Computed values

According to DFT-PBEsol, the (11-20) surface of ZrTiN2 in P-6m2 (6.2 Å film) has a work function φ of 2.97 eV.

At the DFT-r2SCAN level, a monoclinic V<sub>2</sub>TaMoC<sub>4</sub>(0 1 0) slab in C2/m (thickness t = 7.5 Å) shows a work function φ of 4.31 eV.

At the r2SCAN+rVV10 level, a monoclinic PdNiGeSi(0 0 1) slab in P2<sub>1</sub>/m (thickness t = 6.0 Å) shows a work function φ of 4.64 eV.

According to DFT (LDA), an orthorhombic gallium(0 1 0) slab in Cmce (thickness t = 7.6 Å) has a work function φ of 4.52 eV. Measurements on Ga (Cmce) find a work function of 4.16 eV (mean of literature values, surface cleanliness less certain).

At the DFT-PBEsol level, a rhombohedral InAlCTe(11-20) slab in R3m (thickness t = 5.3 Å) shows a work function φ of 4.32 eV.

According to DFT-PBE, a two-dimensional crystal of trigonal HfSeTe in P3m1 (2 ML) (remark: doubtful) has a work function φ of 4.82 eV.

According to DFT-PBE, an orthorhombic diplatinum silicide(0 1 0) slab in Pnma (thickness t = 7.3 Å) has a work function φ of 4.82 eV. Measurements on Pt2Si (I4/mmm) find a work function of 5.6 eV.

At the optB86b-vdW level, a (001) slab of cobalt aluminide (slab thickness of about 12 Å, indexed in the ordered cell, Al atoms nearest the surface replaced with Ag) shows a work function φ of 4.73 eV.

According to DFT-PBEsol, the (110) surface of B2 CoFe in Pm-3m (7.9 Å film) has a work function φ of 5.01 eV.

According to AM05, a cubic lanthanum hexaboride(1 1 0) slab in Pm-3m (thickness t = 5.8 Å) has a work function φ of 4.77 eV. Experiment gives the (110) surface of LaB6 (Pm-3m) a work function of 2.5 eV (single crystal, (110) face).

According to DFT-PBE, a tetragonal CeFeSi(1 0 0) slab in P4/nmm (thickness t = 6.1 Å) has a work function φ of 3.16 eV.

According to rev-vdW-DF2, a (110) film of RuAl (about 12 Å thick) has a work function φ of 5.04 eV.

At the DFT-PBE level, a trigonal CoNi<sub>2</sub>Si<sub>6</sub>(10-10) slab in P-3m1 (thickness t = 9.9 Å) shows a work function φ of 4.79 eV.

According to DFT-PBE, the (110) surface of WMoGe2Si2 in C2/m (12.2 Å film) has a work function φ of 4.90 eV.

At the DFT (LDA) level, a monoclinic NiFe(1 0 0) slab in C2/m (thickness t = 4.1 Å) shows a work function φ of 4.87 eV.

At the DFT-PBEsol level, an orthorhombic TiNiGeSi(1 0 0) slab in Pmn2<sub>1</sub> (thickness t = 7.6 Å) shows a work function φ of 4.33 eV.